Q: What does r2SCAN+U give for La$_{5}$Cu$_{5}$O$_{13}$ (#83)?
A: The volume per atom is 12 Å^3/atom.

Q: What does r2SCAN give for NiTi$_{2}$V$_{2}$N$_{3}$ (#194)?
A: The net spin moment is 0.0 μB/atom.

Task: estimate the r2SCAN result for Sr7Sc6ZrO18 (R-3).
Answer: shear elastic modulus 24 GPa and elastic modulus 67 GPa

Q: What does r2SCAN+rVV10 give for the (3 1 0) surface of Ag$_{3}$CuTeS (#109) (remark: perhaps lowered by a distortion)?
A: The surface energy per unit area is 0.5 J m-2.

Task: estimate the PBEsol result for CoCrN$_{2}$ (#115).
Answer: shear elastic modulus 50 GPa and elastic modulus 141 GPa

Q: What does diffusion Monte Carlo on cohesion (with LDA's fixed nodes) give for zircon-type scandium orthoarsenate?
A: The diffusion Monte Carlo cohesive energy is 5.58 eV per atom.

Q: What does r2SCAN+rVV10 give for TaVMn (#74)?
A: The volume per atom is 14 Å^3/atom.

Task: estimate the r2SCAN result for Mn$_{2}$Zn (#139).
Answer: D$_{calc}$ 6.80 g/cm3, E$_{coh}$ 2.74 eV per atom and DOS at E$_{F}$ 0.629 per eV per atom